Computed values

Fe-Pt-Ni compound FePtNi2 in P-6m2 by SevenNet-l3i5 (machine-learned potential) => bulk modulus B 161 GPa
Pd-Ni compound PdNi3 in P21/m by SevenNet-l3i5 (machine-learned potential) => bulk modulus B 183 GPa
Re2MoO9 (rhenium molybdenum oxide) in P-3m1 by PET-MAD-S 1.6 (machine-learned potential) => bulk modulus B 234 GPa
ordered Si0.75Ge0.25 in Fmm2 by GFN1-xTB (tight binding) => bulk modulus B 75 GPa
TiVRuC in P-3m1 by DFT-r2SCAN => bulk modulus B 242 GPa
Mg2ZnO3 in P21/m by DFT-PBEsol => bulk modulus B 166 GPa
Na2HgSI in P4/mmm by DFT-r2SCAN => bulk modulus B 23 GPa
GeSn2SiO8 in Imm2 by MACE-MPA-0 (machine-learned potential) => bulk modulus B 191 GPa